{"formula": "5-atom Sb cluster on the bare TiN(100) surface", "case": "no reaction with the surface", "xc": "RPBE", "remark": "the same calculation in r2SCAN+rVV10 missed its lab check", "energy of the heaped or upright form less the flat-lying form [eV]": 0.54}
{"formula": "Mn_2 cluster supported on a WSe₂ monolayer", "case": "no reaction with the surface", "xc": "DFT-PBEsol", "remark": "the same calculation in r2SCAN+rVV10 missed its lab check; the heaped form may be barely stable, or a saddle", "energy of the heaped or upright form less the flat-lying form [eV]": 0.66}
{"formula": "Ir_2 cluster supported on a MoS₂ monolayer", "case": "no reaction with the surface", "xc": "DFT-PBEsol", "remark": "the same calculation in r2SCAN+rVV10 missed its lab check; rests on an intact structure that is metastable against reacting with the surface", "energy of the heaped or upright form less the flat-lying form [eV]": 1.33}
{"formula": "Sn6 cluster on W(110)", "case": "no reaction with the surface", "xc": "r2SCAN+rVV10", "remark": "this method missed its lab check; a larger cell may hold a lower, longer shape", "energy of the heaped or upright form less the flat-lying form [eV]": 1.41}
{"formula": "2-atom W cluster on the bare, p(2×2)-reconstructed Si(100) surface with buckled dimers", "case": "no reaction with the surface", "xc": "DFT-PBEsol", "remark": "the same calculation in r2SCAN+rVV10 missed its lab check; may include a change of the surface itself; an atom lies within the surface; rests on an intact structure that is metastable against reacting with the surface", "energy of the heaped or upright form less the flat-lying form [eV]": 1.36}
{"formula": "a 6-atom Ag cluster on bare β-Mo2N(001)", "case": "unreacted with the surface", "xc": "r2SCAN+rVV10", "remark": "this method missed its lab check; the slab's magnetism may be an artefact", "energy of the heaped or upright form less the flat-lying form [eV]": 0.84}
{"formula": "a 3-atom Mg cluster on Cu(111)", "case": "unreacted with the surface", "xc": "r2SCAN+rVV10", "remark": "this method missed its lab check; the program warned about an electronic state", "energy of the heaped or upright form less the flat-lying form [eV]": 3.08}
{"formula": "Ta_3 cluster on α-cristobalite SiO₂(101) functionalized with F at 4.9 per nm²", "case": "no reaction with the surface", "xc": "rev-vdW-DF2", "remark": "the same calculation in r2SCAN+rVV10 missed its lab check; rests on an intact structure that is metastable against reacting with the surface; the flat form isn't level", "energy of the heaped or upright form less the flat-lying form [eV]": 0.23}
{"formula": "W_4/h-BN monolayer", "case": "no reaction with the surface", "xc": "r2SCAN+rVV10", "remark": "this method missed its lab check; the flat form isn't level", "energy of the heaped or upright form less the flat-lying form [eV]": -0.03}
{"formula": "Mo_4 cluster on the clean distorted cubic TaN(100) surface", "case": "no reaction with the surface", "xc": "RPBE", "remark": "the same calculation in r2SCAN+rVV10 missed its lab check; rests on an intact structure that is metastable against reacting with the surface; a soft, vacancy-free slab, unlike the real crystal", "energy of the heaped or upright form less the flat-lying form [eV]": 1.54}
{"formula": "2-atom Cu cluster on β-Si₃N₄(10-10) with 4.5 NH₂ and 4.5 NH per nm²", "case": "no reaction with the surface", "xc": "r2SCAN+rVV10", "remark": "this method missed its lab check; may include a change of the surface itself; an atom lies within the surface", "energy of the heaped or upright form less the flat-lying form [eV]": 0.22}
{"formula": "a 5-atom Al cluster on bare tetragonal W2N(001), of the β-Mo2N type", "case": "unreacted with the surface", "xc": "r2SCAN+rVV10", "remark": "this method missed its lab check; the program warned about an electronic state; the slab's magnetism may be an artefact; the surface is metastable, as it has a lower form", "energy of the heaped or upright form less the flat-lying form [eV]": 1.34}
{"formula": "Bi4 cluster on Ru(0001)", "case": "no reaction with the surface", "xc": "RPBE", "remark": "the same calculation in r2SCAN+rVV10 missed its lab check; a larger cell may hold a lower, longer shape", "energy of the heaped or upright form less the flat-lying form [eV]": 3.07}
{"formula": "a 3-atom Ag cluster on bare Ge(100), with buckled dimers (p(2×2))", "case": "unreacted with the surface", "xc": "r2SCAN+rVV10", "remark": "this method missed its lab check; may include a change of the surface itself; an atom lies within the surface", "energy of the heaped or upright form less the flat-lying form [eV]": 0.76}
{"formula": "6-atom rhodium cluster supported on hydroxylated α-Al₂O₃(0001) bearing 15.3 bridging OH per square nanometre", "case": "no reaction with the surface", "xc": "rev-vdW-DF2", "remark": "the same calculation in r2SCAN+rVV10 missed its lab check; the flat form isn't level", "energy of the heaped or upright form less the flat-lying form [eV]": -2.44}
{"formula": "a 6-atom Ag cluster on bare wurtzite ZnO(10-10)", "case": "unreacted with the surface", "xc": "rev-vdW-DF2", "remark": "the same calculation in r2SCAN+rVV10 missed its lab check", "energy of the heaped or upright form less the flat-lying form [eV]": 0.06}
{"formula": "Cu_5 cluster supported on a WS₂ monolayer", "case": "no reaction with the surface", "xc": "DFT-PBEsol", "remark": "the same calculation in r2SCAN+rVV10 missed its lab check; the flat form isn't level", "energy of the heaped or upright form less the flat-lying form [eV]": -0.04}
{"formula": "a 5-atom Ru cluster on bare TaC(100)", "case": "unreacted with the surface", "xc": "r2SCAN+rVV10", "remark": "this method missed its lab check", "energy of the heaped or upright form less the flat-lying form [eV]": -0.25}
{"formula": "6-atom W cluster on the bare GaN(10-10) surface", "case": "no reaction with the surface", "xc": "HSE06+D3(BJ)//r2SCAN+rVV10", "remark": "the same calculation in r2SCAN+rVV10 missed its lab check; a larger cell may hold a lower, longer shape; the program warned about an electronic state; the flat form isn't level", "energy of the heaped or upright form less the flat-lying form [eV]": 0.55}